Calculated properties

formula  space group  case  method  remark  result  measured
cubic PtSiS  P2$_1$3  neutral point defect Vac$_{Si}$, 24-site supercell, all Δμ = 0 relative to the elemental phases  PBEsol  doubtful: it includes the strain energy of another functional's geometry  defect formation energy 4.3 eV  -
monoclinic W$_2$NbS$_4$Se$_2$  Cm  2D sheet, 1 monolayer  r2SCAN+D3(BJ)+SOC  doubtful  density of states at the Fermi level 0.399 states/eV per atom  -
cubic Al$_3$GaAs$_4$  P-43m  -  PBEsol  -  volume 23 Å³/atom  -
cubic CoRu$_3$Si$_8$  Pm-3m  -  MACE-MPA-0 (machine-learned potential)  -  highest zone-centre vibration of the computed cell 352.2 cm⁻¹  -
cubic Sr$_2$PbHfO$_6$  Fm-3m  -  HSE06@PBE  -  theoretical band gap 4.4 eV  -
InGa4Sb5  R3m  (11-20) surface, 4.5 Å film  PBE  -  ionization energy 4.8 eV  -
orthorhombic PtPdSi$_2$ (010) surface  Pmn2$_1$  5.5 Å thick film  LDA  -  density of states within about 0.2 eV of the Fermi level 0.656 states/eV per atom  -
monoclinic Mg$_3$ZnO$_4$ (010) surface  C2/m  7.5 Å thick film  PBE  -  ionization energy 4.7 eV  -
manganese aluminum germanide  -  film, in (001) orientation,, ~12 Å thick, outermost Al replaced by Mg  PBE  -  net moment 0.6 μB/atom  -
RhO2  P42/mnm  N substituting for O, 1 in 16  SevenNet-0 (machine-learned potential)  -  substitution energy 3.1 eV  -
triclinic CsKAs$_2$F$_{12}$  P-1  -  PBEsol  -  bulk modulus 10 GPa  -
orthorhombic TiVO$_4$ (100) surface  Cmmm  12.9 Å thick film  PBE  -  net moment 0.2 μB/atom  -
trigonal AlGa$_2$As$_3$ (11-20) surface  P3m1  4.0 Å thick film  LDA  -  theoretical smallest direct gap 1.846 eV  -
CdO  Fm-3m  (110) surface, 8.3 Å film  r2SCAN  -  surface energy 1.5 J/m2  CdO (Fm-3m): mean surface energy = 0.5 J/m² (rough surface enthalpy from heat of dissolution of powder, heat of solution calorimetry)
orthorhombic Sc$_2$GaAl  Cmmm  -  PBEsol  -  density of states within about 0.4 eV of the Fermi level 0.669 states/eV per atom  -
Lu2Si2O7  C2/m  (110) surface, 10.6 Å film  PBEsol  -  electron affinity 2.6 eV  -